Computed values

crystal	case	theory	remark	NQCC C_Q for Ga-71 [MHz]
amorphous InGaZnO4 (cooled at 270 K/ps)	Ga atom (bonded to 4 O at 1.82 to 1.90 Å) (the higher in coupling of 2 such), defect-free, quenched sample 6	LAK on r2SCAN geometries	such values missed their lab check; a learned potential made the glass	20.7